First-principles data

Compound, Space group, Method, Remark, Result
Ti₂VMo, "Fm-3m, #225", r2SCAN, -, D(EF) 0.96 per eV per atom
MgNiIn₄, "Cmcm, #63", r2SCAN, -, "ε″ (interband, 3 eV) 14; ε″ (interband, 5 eV) 3.5"
Tm₄Rh₇Ge₆, "Im-3m, #229", r2SCAN, -, mean Bader charge on thulium atoms 1.71 e; mean Bader charge on rhodium atoms -0.77 e; mean Bader charge on germanium atoms -0.24 e
CsMgScSe₃, "P2₁/m, #11", r²SCAN+rVV10, -, enthalpy of formation -1.7 eV/atom
Y6SnBi2Te3, C2/m, r²SCAN+rVV10, "metallic, and in good metals electrons carry most of the heat", ratio of bulk to shear moduli (K/G) 1.66; longitudinal sound velocity 4.09 km s⁻¹; S-wave velocity VS 2.36 km s⁻¹; average acoustic velocity 2.62 km s⁻¹; characteristic Debye temperature Θ 251 K; minimum lattice thermal conductivity κ_min 0.51 W m⁻¹ K⁻¹
Ir₅Sn₇, "I4mm, #107", r2SCAN, "metallic, and in good metals electrons carry most of the heat", Wiedemann–Franz electronic thermal conductivity at 300 K 12 W m⁻¹ K⁻¹; ratio of bulk to shear moduli (K/G) 2.29; longitudinal sound velocity 4.45 km s⁻¹; S-wave velocity VS 2.34 km s⁻¹; average acoustic velocity 2.61 km s⁻¹; characteristic Debye temperature Θ 287 K; minimum lattice thermal conductivity κ_min 0.69 W m⁻¹ K⁻¹
SrMoO₄, "C2/m, #12", r²SCAN shifted to the HSE06 gap, -, direct absorption onset at α = 1 μm⁻¹ 5.87 eV; calculated absorption onset relative to the band gap 0.23 eV; direct absorption onset at α = 10 μm⁻¹ 5.99 eV; α_direct at λ = 589 nm 0.00 per μm; ideal solar conversion efficiency of a 0.5 micron thick PV cell without phonon-assisted absorption 0.0 %
Sr₂BiFeO₆, "I4/m, #87", HSE06, -, highest Fe on-site moment magnitude within atom-centered spheres 4.00 μB